Simulation summary

| Formula | Symmetry | Functional | Remark | Formation enthalpy [eV per atom] |
|---|---|---|---|---|
| Ba4Pt4Zn3Cd | No. 44 | BEEF-vdW | - | -0.7 |
| Al4N3P | No. 25 | vdW-DF3-opt2 | doubtful: it includes the strain energy of another functional's geometry | -1.2 |
| YSc2GaN4 | No. 6 | RPA@r2SCAN | - | -1.4 |
| In2Ga3P3Bi2 | No. 160 | r2SCAN+SOC | - | -0.1 |
| Co5NiPt3 | No. 157 | PBEsol | - | 0.0 |
| Ag2WSe4 | I-42m | r2SCAN+rVV10 | - | -0.2 |
| TaMo | No. 74 | optB88-vdW | doubtful: it includes the strain energy of another functional's geometry | -0.2 |
| InGa2BSb4 | No. 160 | r2SCAN-L | doubtful: it includes the strain energy of another functional's geometry | 0.1 |
| BeZnSnPbSb4 | No. 82 | PBEsol | - | 0.1 |
| ScW2Al4 | No. 139 | MS2 | - | -0.2 |
| CsCdCuSe2 | No. 67 | r2SCAN | - | -0.8 |
| Ge3C | No. 156 | r2SCAN | - | 1.0 |
| Mg3BAsO3 | P63/mmc | r2SCAN | - | -2.1 |
| VMo3Ru4 | No. 187 | HSE06 | doubtful | 0.0 |
| AlGaSe5 | I-4 | LDA | - | -0.5 |
| RbAuSeS | No. 26 | PBEsol | - | -0.6 |